DFT results

r²SCAN predicts that CuAlSi2O6 (space group C2/c) has a stabilisation energy of the self-trapped hole relative to the delocalised hole of 1.05 eV and a position of the hole polaron level relative to the valence band edge of 2.11 eV.
r²SCAN gives In₇Pd₁₆Zr₆ (331) (space group #225) a surface energy of 1.3 J/m2.